Co4CuGa5 (P4/mmm), (110) facet, 6.0 Å film | r²SCAN+rVV10 (remark: doubtful) | work function φ 4.8 eV
MgLaAu2Zn2 (P-3m1), (10-10) facet, 3.9 Å film | PBEsol | work function φ 4.2 eV
Ti3Ir (Fm-3m), (110) facet, 11.0 Å film | HSE06 | work function φ 4.3 eV
Ti2WRu (P4/mmm), (110) facet, 8.7 Å film | r²SCAN+SOC | work function φ 4.6 eV
AuAsTe (C2/m), (100) facet, 17.7 Å film | MS0 | work function φ 4.7 eV
CuAl8, slab model of the (100) surface, about 8 Å thick ({110} on the underlying cubic axes), with Ga for the outermost Al | r2SCAN | work function φ 4.1 eV
Zr3CoGe2 (Pnma), (100) surface, 5.3 Å film | HSE06 | work function φ 4.1 eV
Ta3CSe3 (R-3), sheet, 1 layer | r2SCAN | work function φ 4.8 eV
CsPo (P6_3/mmc), (11-20) facet, 12.4 Å film | PBEsol+D3 (remark: doubtful) | work function φ 2.7 eV
CrRh2Te4 (C2/m), (001) facet, 17.8 Å film | r2SCAN | work function φ 4.9 eV
Ag5Cu2 (R-3m), (11-20) facet, 5.6 Å film | PBEsol | work function φ 4.3 eV
Zr2RuGe2 (P4/mbm), (100) facet, 16.1 Å film | PBEsol | work function φ 4.0 eV